First-principles data

crystal; space group; system; method; minimum Br-Ta distance [angstrom]; minimum Br-N distance [angstrom]; off-centre distance of bromine from the closest ideal nitrogen site (vacated) [angstrom]
TaN; P6̄2m; Br bound to the N vacancy, Br adjacent to 5 Ta and 6 N; r2SCAN; 2.30; 2.79; 0.20